According to DFT (r2SCAN), cubic Ti₄Co₇Si₄ [Fd-3m] (elements: metals) has a lowest antisite pair formation energy of 3.10 eV.

At the DFT (r2SCAN) level, triclinic Li₇Sr₈Mg₃Ga₈Al₁₄N₃₁ [P1] shows an energy above the convex hull of competing phases of 34 meV atom⁻¹ and an atomisation energy per atom of 4.64 eV per atom.

According to DFT (r2SCAN), montroseite VO(OH) has a magnetic moment of 0.50 Bohr magnetons per atom.

According to DFT (r2SCAN), monoclinic Bi₄Sc₃InO₁₆ [P2] has a mean atomic volume of 12.7 Å³ per atom.